Calculated properties

orthorhombic ordered SnCd3Te0.5S0.5Se3 in Amm2 / PET-OMAD-S (machine-learned potential) / Voigt–Reuss–Hill shear modulus: 27.80 GPa / Young's modulus (Voigt–Reuss–Hill average): 72.76 GPa / highest zone-center phonon frequency of the computed cell: 185.3 cm^-1 / mixing energy relative to SnCd3SSe3 and SnCd3TeSe3 in the I4mm structure: -1.348 meV per atom / Poisson's ratio (Hill): 0.309 / polycrystalline P-wave velocity: 3.830 km s⁻¹
SrMg5SeS5 in P1 / PET-OMAD-S (machine-learned potential) / E_f: -1.53 eV per atom
monoclinic AlIn5AsSb5 in Cm, point defect In_Sb (q = 0) (site 4 of 5), relative to the pure elements, supercell of 36 atoms / MACE-MPA-0 (machine-learned potential) / E_f: 1.02 eV
hexagonal GeO2, point defect Cd_Ge, 16.7% Cd substitution / CAM-B3LYP (remark: doubtful) / computed maximum bandgap in the neighbourhood of the Fermi energy: 4.778 eV [expt.: undoped GeO2 (hexagonal, quartz type, P3121): band gap = 6.6 eV]